Calculated properties

At the r²SCAN+rVV10//rev-vdW-DF2 level, CH3C(O)2CHC(CH)O* → CH3C(O)2CHC(C)O* + H* on Ru(10-11) (remark: the same calculation in rev-vdW-DF2 missed its lab check) shows an activation energy from the adsorbed reactant of 0.44 eV.